Computed values

Q: What does LDA give for ZrSe (space group P63/mmc)?
A: The density of states within about 0.2 eV of the Fermi level is 0.372 states/eV per atom.

Task: estimate the PBEsol result for FeNiB (space group Fmmm) (-0.5% biaxial strain parallel to (100)).
Answer: density of states within about 0.2 eV of the Fermi level 0.801 states/eV per atom, spin polarisation near the Fermi level -12.36 %, largest spin moment on one atom 1.653 μB, energy relative to the unstrained cell 0.740 meV/atom and mean in-plane stress, positive in tension -2.309 GPa

Q: What does PBEsol give for Mg₃PSb (space group P3m1) (at a pressure of 4 GPa) (remark: doubtful)?
A: The static dielectric constant is 21.3.

Task: estimate the PBEsol result for ilmenite-type MnGeO₃ (-2% uniaxial strain parallel to [0001]).
Answer: electron effective mass 0.31 electron masses

Task: estimate the revTPSS result for Hg₂Zn₃S₃Se₂ (space group R3m) (remark: doubtful: it includes the strain energy of another functional's geometry).
Answer: formation energy -0.42 eV per atom

Task: estimate the PW91 result for EuTiO₃ (space group Pm3̄m) (remark: doubtful).
Answer: density of states within about 0.2 eV of the Fermi level 0.654 states/eV per atom and spin polarisation near the Fermi level 71.60 %

Q: What does rigid-ion Morse (force field) give for Ba2SrZr3O9 (space group Pmm2) (remark: doubtful)?
A: The shear modulus (Hill average) is 102.5 GPa, the Young's modulus (Hill average) is 258.6 GPa, the Poisson's ratio (Hill average) is 0.262, the longitudinal speed of sound in a polycrystal is 7.337 km/s, the transverse speed of sound in a polycrystal is 4.169 km/s and the elastic Debye temperature is 564.0 K.

Q: What does r2SCAN give for Sc2PbSnO6 (space group P4/mmm)?
A: The volume is 14.1 Å³ per atom.

Task: estimate the PBEsol result for BiSb (space group R3m) (+4.5% biaxial strain parallel to (112̄0)) (remark: without LO-TO splitting).
Answer: highest zone-center phonon 123 cm⁻¹

Q: What does PET-OMat-S (machine-learned potential) give for β-quartz SiO₂ (+4.5% uniaxial strain parallel to [11̄00])?
A: The energy relative to the unstrained cell is 11.38 meV/atom and the uniaxial stress, positive in tension is 5.941 GPa.

Task: estimate the r2SCAN result for HfZr2TiO8 (space group P2) (P2 order with 25% unlike pairs).
Answer: volume 13.5 Å³ per atom

Task: estimate the LDA result for ZrSnGeSi3N8 (space group R3m) (-1.2% uniaxial strain along [0001]).
Answer: electron effective mass 0.27 electron masses

Task: estimate the PBEsol result for TaNbCN (space group P3m1) (-3.6% biaxial strain in the (10-10) plane, other dimensions held).
Answer: lowest optical phonon at the zone centre (negative if imaginary) 80.43 cm⁻¹

Q: What does PBEsol give for CuCo₂AlO₄ (space group C2/m) (-1.5% biaxial strain parallel to (001))?
A: The lattice constant a is 11.33 Å, the lattice constant b is 2.794 Å, the lattice constant c is 4.948 Å, the density is 5.817 g/cm³, the mean distance to the nearest neighbour is 1.858 Å and the shortest distance from Al to its first shell of neighbours is 1.842 Å.

Q: What does LDA give for Zr₄Pt₃NiGe₄ (space group R3m) (remark: doubtful: it includes the strain energy of another functional's geometry)?
A: The formation energy is -0.96 eV per atom.

Q: What does AM05 give for TiIrGe₂ (space group Pmn2₁)?
A: The density of states within about 0.2 eV of the Fermi level is 0.624 states/eV per atom.

Task: estimate the LDA+U result for Pb₃HfTi₂O₉ (space group P4mm).
Answer: volume 12.6 Å³ per atom

Task: estimate the PBEsol result for WAg (space group Cmmm).
Answer: density 15.05 g/cm³, mean distance to the nearest neighbour 2.661 Å, lattice constant a 3.042 Å, lattice constant b 4.367 Å, lattice constant c 4.845 Å and mean distance from the W site to its 14 nearest neighbours 2.944 Å

Q: What does PET-OMAD-S (machine-learned potential) give for NbWTa2Ge8 (space group Pmmm)?
A: The lowest optical phonon at the zone centre (negative if imaginary) is 106.5 cm⁻¹.

Q: What does r2SCAN give for MnFe₂Ni₉ (space group P3̄m1) (-1.5% biaxial strain parallel to (0001))?
A: The density of states within about 0.4 eV of the Fermi level is 0.537 states/eV per atom, the spin polarisation near the Fermi level is -45.74 % and the largest spin moment on one atom is 3.553 μB.

Task: estimate the PBEsol result for Co₃SeSn₂Te (space group R3m) (under biaxial strain of -4.5% in the (101̄0) plane, other dimensions fixed).
Answer: density of states within about 0.2 eV of the Fermi level 0.647 states/eV per atom, largest spin moment on one atom 0.000 μB, energy relative to the unstrained cell 64.67 meV/atom and mean in-plane stress, positive in tension -15.53 GPa

Task: estimate the LDA result for InGa₂AlP₄ (space group Cm).
Answer: density 4.006 g/cm³, mean distance to the nearest neighbour 2.362 Å, lattice constant a 14.48 Å, lattice constant b 3.884 Å, lattice constant c 6.746 Å and β of the conventional cell 117.7 °

Q: What does PW91 give for NbRuRhCo (space group Pmmm) (+3% biaxial strain parallel to (001))?
A: The density of states within about 0.2 eV of the Fermi level is 0.965 states/eV per atom and the mean Fermi velocity is 3.776 10⁵ m/s.

Task: estimate the rev-vdW-DF2 result for HfZrSnSe₆ (space group P3m1).
Answer: density 6.240 g/cm³, mean distance to the nearest neighbour 2.703 Å, lattice constant a 3.785 Å, lattice constant c 18.50 Å and mean distance from the Sn site to its 6 nearest neighbours 2.723 Å